Computed values

formula & system & theory & remark & result \\
\hline
theta-Al$_{2}$O$_{3}$ & oxygen–aluminum divacancy, charge -2, spin 1/2, on the Al site with 4 O at a mean 1.77 Å and the O site with 3 Al at a mean 1.83 Å, about Cs symmetry, nucleus: Al with 5 O at 1.85 to 1.99 Å, with the most spin, mean of 2 alike & HSE & - & ²⁷Al quadrupolar coupling constant 5.87 MHz; asymmetry parameter of the electric-field-gradient (EFG) tensor 0.46; ∫(ρ↑ − ρ↓) dV over the atom's Voronoi cell 0.303 electrons; s-projected spin magnetization within the atom's PAW sphere 0.034 electrons; p-projected spin magnetization within the atom's PAW sphere 0.043 electrons; N$_{d}$↑ − N$_{d}$↓ in the atom's PAW sphere 0.013 electrons \\
aluminum nitride (AlN) & native N interstitial, charge -2, spin 1/2, about Cs symmetry, nucleus: Al with 4 N at 1.75 to 1.92 Å, 1.75 Å from the atom with the most spin & PBEsol on HSE06 geometries & this charge is never the stable one & ²⁷Al quadrupolar coupling constant -9.96 MHz; ∫(ρ↑ − ρ↓) dV over the atom's Voronoi cell 0.004 electrons \\